| crystal | symmetry | system | theory | remark | result |
|---|---|---|---|---|---|
| SrHfPt | P4/nmm | (1 0 0)-oriented surface, 11.7 Å film | HSE06 | doubtful: it includes the strain energy of another functional's geometry | surface energy σ 1.15 J m-2 |
| 211 MAX phase vanadium aluminum carbide | - | S_C, 1 in 8 | PBEsol+DMFT | - | largest local d moment surviving at long times in the paramagnet 0.185 μB; largest instantaneous d-shell magnetic moment 1.833 μB |
| InSn2Te3 | P-3m1 | (11-20) surface, 4.4 Å film | r2SCAN | - | density of states N(E) averaged over approximately EF ± 0.2 eV 0.385 states/eV per atom |
| Y3LuSc4In2N10 | C2 | - | MACE-MPA-0 (machine-learned potential) | - | GH 123.5 GPa; E_Hill 300.8 GPa; maximum zone-centre vibrational frequency of the computational cell 604.4 cm-1; excess enthalpy over a mechanical mixture of C2 Y2Sc2InN5 and C2 Lu2Sc2InN5 5.013 meV atom⁻¹; Poisson's ratio (Voigt–Reuss–Hill average) 0.218; polycrystalline longitudinal sound velocity 7.339 km s⁻¹ |